Calculated properties

1. ZrS<sub>2</sub> monolayer on a polar CuBiP<sub>2</sub>S<sub>6</sub> monolayer, √3×√3 on 1×1 cells, relative rotation 30°, lattice mismatch taken up by the polar layer, on switching its dipole from away from ZrS<sub>2</sub> to toward it: HSE06 on r2SCAN+rVV10 geometries (remark: not checked against measurements) change in the valence band offset (ZrS2's edge minus the polar layer's) -0.382 eV, change in the mean electrostatic potential at ZrS2's atoms relative to the polar layer's 0.390 V